Simulation summary

PBEsol ΔSCF on HSE06 geometries predicts that the mean line of the regular O atoms inside the monoclinic HfO2 in a stack of (001)-oriented monoclinic HfO2 on amorphous SiO2 (remark: one small model of the interface) has a core-level O 1s binding energy (from the valence band maximum of monoclinic HfO2, calibrated to one measured line) of 528.53 eV. DFT (r2SCAN) gives Se on C's site in C (space group Fd-3m) (in its lowest form at each charge) a double donor level (2+/+) above Ev of 2.28 eV, a pressure coefficient of the (+2/+1) transition level relative to the valence band maximum of 5 meV/GPa and a pressure coefficient of EC − ε(+2/+1) of 0 meV/GPa. transition-state theory on CCSD(T)//PBE0-D3(BJ) gives the gas-phase reaction PEt3 + HF → PEt2F + C2H6 (remark: not checked against measurements; the barrier from the reactants' complex may be much higher) a log10 of the pseudo-first-order rate constant in s⁻¹ at 100 Pa of co-reactant and 200 °C of -25.6, a log10 of the pseudo-first-order rate constant in s⁻¹ at 100 Pa of co-reactant and 300 °C of -20.6 and a log10 of the pseudo-first-order rate constant in s⁻¹ at 100 Pa of co-reactant and 400 °C of -17.0. RPBE on rescaled r2SCAN geometries predicts that the bound Cl–vacancy pair, with the vacancy on the Al site, in Al3Ti (space group I4/mmm, no. 139) (lowest in energy of the symmetry-distinct Al sites) (remark: not checked against measurements) has a log10 of the vacancy-to-host-atom ratio at which half of the chlorine is trapped at 100 °C of -61.6, a log10 of the vacancy-to-host-atom ratio at which half of the chlorine is trapped at 400 °C of -34.4 and a log10 of the vacancy-to-host-atom ratio at which half of the chlorine is trapped at 800 °C of -21.8.